DFT results

## LiVO3 (lithium metavanadate) (Pnma)
r²SCAN results
volume: 11.7 Å^3/atom

## Sn5GeO12 (Pmmm)
r²SCAN+rVV10 results
remark: the crystal is unstable
ΔE for O2 release: 4.92 eV per molecule

## Zr6N5 (C2/m), H interstitial (H_i)
r²SCAN results
E_bind (single H interstitial): 0.43 eV
volume occupied by a single inserted H atom: -0.5 Å^3
Δμ_tot of the cell upon incorporation of a single H atom: 0.00 μB

## Zr4O (R-3)
r²SCAN results
volume: 19.1 Å^3/atom

## Bi2OSe2 (P4/nmm)
HSE06+D3 results
calculated minimum direct band gap: 1.02 eV
calculated band gap with SOC: 0.38 eV
ρ_calc: 8.60 g/cc
energy above the convex hull of competing phases: 37 meV per atom

## W3Si4 (I4/mmm)
r²SCAN results
energy cost of the most favourable interchange of two atoms of different species: 4.44 eV

## ScMn4N5 (C2/m), (31-2) slab
r²SCAN results
WF: 3.38 eV

## Er2Pt9Ga3 (C2/c), (110) surface
r²SCAN results
surface energy γ: 1.53 J/m^2